{"compound": "cubic yttrium oxide", "space_group": "No. 206", "system": "Zr_Y-O_i, charge -2, C1 symmetry, local vibrational mode: the 2nd highest of 2", "method": "r2SCAN", "remark": "may lie within the host's longitudinal optical band", "share of the mode's kinetic energy (on an O 2.64 Å from the defect's O)": 0.21, "share of the mode's kinetic energy (on the defect's O)": 0.15, "share of the mode's kinetic energy (on an O 2.71 Å from the defect's O)": 0.11, "share of the mode's kinetic energy (on an O 2.51 Å from the defect's O)": 0.08, "share of the mode's kinetic energy (on an O 2.72 Å from the defect's O)": 0.05, "share of the mode's kinetic energy (on an O 2.58 Å from the defect's O)": 0.03}
{"compound": "zircon-type ZrSiO4", "system": "N_O-P_Si, charge -2, Cs symmetry, local vibrational mode: the 2nd highest of 3, in a phonon gap", "method": "r2SCAN", "share of the mode's kinetic energy (on an O 1.62 Å from the defect's P, the higher in share of 2 such)": 0.28, "share of the mode's kinetic energy (on an O 1.62 Å from the defect's P, the lower in share of 2 such)": 0.28, "share of the mode's kinetic energy (on the defect's P)": 0.27, "angle of the motion from the c axis (for the defect's P) [degrees]": 90}
{"compound": "4H-silicon carbide", "space_group": "No. 186", "system": "antisite carbon on the silicon sublattice complexed with a vanadium dopant on a silicon site, 4H polytype, charge +1, Cs symmetry, local vibrational mode: the 4th highest of 6 found about its light atoms, mostly of atoms other than the defect's C, in a phonon gap", "method": "r2SCAN", "remark": "the defect has a further local mode, which wasn't calculated", "share of the mode's kinetic energy (on a nearby C, the lower in share of 2 such)": 0.03}
{"compound": "zinc-blende GaAs", "space_group": "F-43m", "system": "Si on As's site next to a vacancy of As, charge 0, C1 symmetry, local vibrational mode: the 2nd highest of 3", "method": "r2SCAN", "share of the mode's kinetic energy (on the defect's Si)": 0.80, "share of the mode's kinetic energy (on a Ga 2.37 Å from the defect's Si, the higher in share of 2 such)": 0.10, "share of the mode's kinetic energy (on a Ga 2.37 Å from the defect's Si, the lower in share of 2 such)": 0.10, "angle of the motion from a ⟨110⟩ direction (for the defect's Si) [degrees]": 3}
{"compound": "wurtzite gallium nitride", "system": "Si_Ga-F_i, charge 0, Cs symmetry, local vibrational mode: the 9th highest of 10 found about its light atoms, in a phonon gap", "method": "r2SCAN", "remark": "further local modes may be missing", "share of the mode's kinetic energy (on the defect's F)": 0.25, "share of the mode's kinetic energy (on the defect's Si)": 0.22, "share of the mode's kinetic energy (on a nearby Ga)": 0.10, "share of the mode's kinetic energy (on a Ga 2.01 Å from the defect's F)": 0.06, "share of the mode's kinetic energy (on an N 1.84 Å from the defect's Si)": 0.06, "share of the mode's kinetic energy (on an N 1.83 Å from the defect's Si, the higher in share of 2 such)": 0.05}
{"compound": "cubic BAs", "space_group": "F-43m", "system": "C on As's site next to Si on B's site, charge 0, C3v symmetry, local vibrational mode: the 3rd highest of 9, mostly of atoms other than the defect's C and Si, 2-fold degenerate, in a phonon gap", "method": "r2SCAN", "share of the mode's kinetic energy (on a B 1.72 Å from the defect's C, the highest in share of 3 such)": 0.14, "share of the mode's kinetic energy (on a B 1.72 Å from the defect's C, the 2nd highest in share of 3 such)": 0.13, "share of the mode's kinetic energy (on a B 1.72 Å from the defect's C, the 3rd highest in share of 3 such)": 0.13, "share of the mode's kinetic energy (on a nearby B, the highest in share of 5 such)": 0.05, "share of the mode's kinetic energy (on a nearby B, the 2nd highest in share of 5 such)": 0.04, "share of the mode's kinetic energy (on a nearby B, the 3rd highest in share of 5 such)": 0.04}
{"compound": "bixbyite indium oxide", "system": "O_i defect, charge -2, C3 symmetry, local vibrational mode: the 2nd highest of 3, mostly of atoms other than the defect's O", "method": "r2SCAN", "share of the mode's kinetic energy (on an O 2.56 Å from the defect's O, the highest in share of 3 such)": 0.24, "share of the mode's kinetic energy (on an O 2.56 Å from the defect's O, the 2nd highest in share of 3 such)": 0.24, "share of the mode's kinetic energy (on an O 2.56 Å from the defect's O, the 3rd highest in share of 3 such)": 0.20, "share of the mode's kinetic energy (on a nearby O, the higher in share of 2 such)": 0.05, "share of the mode's kinetic energy (on a nearby O, the lower in share of 2 such)": 0.04, "share of the mode's kinetic energy (on the defect's O)": 0.02}
{"compound": "monoclinic ZrO2", "space_group": "P21/c", "system": "Ga on Zr's site next to N on O's site, charge +4, at a 3-fold site of O, C1 symmetry, local vibrational mode: the 2nd highest of 3, mainly a stretch of O-N", "method": "r2SCAN", "remark": "the structure may be metastable in r2SCAN", "share of the mode's kinetic energy (on the defect's N)": 0.62, "share of the mode's kinetic energy (on an O 1.26 Å from the defect's N)": 0.37}